{"compound": "B1 Ge2 Hf6", "space_group": "P31m, No. 157", "method": "r2SCAN+SOC", "electronic DOS in a window of about ±0.4 eV centered on the Fermi energy [states/eV per atom]": 0.576}
{"compound": "Sc6RhAs2", "space_group": "P31m", "system": "Ti substituting for Sc (12-fold site), 1 in 18", "method": "MS-PBEl", "electronic DOS in a window of about ±0.4 eV centered on the Fermi energy [states/eV per atom]": 1.032}
{"compound": "Ta₆Mo₅Co intermetallic", "space_group": "Immm, No. 71", "method": "optPBE-vdW", "electronic DOS in a window of about ±0.4 eV centered on the Fermi energy [states/eV per atom]": 0.647}
{"compound": "Fe5Al8", "space_group": "I-43m", "method": "HSE03", "electronic DOS in a window of about ±0.4 eV centered on the Fermi energy [states/eV per atom]": 0.328, "spin polarization near EF [%]": -10.01, "largest single-site spin moment (m_max) [μB]": 2.853}
{"compound": "Ti₃Si (titanium silicide)", "space_group": "Cmcm, No. 63", "system": "As on the Si site, 1-in-8 replacement", "method": "OFR2", "remark": "doubtful: the cells may differ in a second way, such as a distortion that only some of them made, so their differences needn't come from the stated change", "electronic DOS in a window of about ±0.4 eV centered on the Fermi energy [states/eV per atom]": 1.008}
{"compound": "RuPtO₄ (ruthenium platinum oxide)", "space_group": "P2₁/c, No. 14", "system": "neutral B in an interstitial position, supercell of 24 atoms", "method": "optB88-vdW", "electronic DOS in a window of about ±0.4 eV centered on the Fermi energy [states/eV per atom]": 0.408}
{"compound": "Ca₂IrPd₃Sn₄ intermetallic", "space_group": "P4̄m2, No. 115", "system": "Mg on the Ca site, 1-in-8 replacement", "method": "DFT (PBEsol)", "electronic DOS in a window of about ±0.4 eV centered on the Fermi energy [states/eV per atom]": 0.442}
{"compound": "Mg2AuIn", "space_group": "P4/mmm", "method": "DFT (PBEsol)", "electronic DOS in a window of about ±0.4 eV centered on the Fermi energy [states/eV per atom]": 0.348}
{"compound": "ZnCuAl4O8", "space_group": "F-43m", "method": "r2SCAN meta-GGA", "electronic DOS in a window of about ±0.4 eV centered on the Fermi energy [states/eV per atom]": 0.222, "spin polarization near EF [%]": -97.94, "largest single-site spin moment (m_max) [μB]": 0.649, "mixing enthalpy with respect to Fd3̄m ZnAl₂O₄ and Fd3̄m CuAl₂O₄ [meV per atom]": 2.642}
{"compound": "N1 Se1 Ti3", "space_group": "Cmcm, No. 63", "method": "DFT (PBEsol)", "electronic DOS in a window of about ±0.4 eV centered on the Fermi energy [states/eV per atom]": 0.632}
{"compound": "ordered W₀.₅Mo₀.₅Ru₃", "space_group": "P3̄m1, No. 164", "method": "HSE06 hybrid DFT", "electronic DOS in a window of about ±0.4 eV centered on the Fermi energy [states/eV per atom]": 0.803}
{"compound": "hR24-tungsten triboride", "system": "Al on the B site, 1-in-24 replacement", "method": "HSE06 hybrid DFT", "electronic DOS in a window of about ±0.4 eV centered on the Fermi energy [states/eV per atom]": 0.085}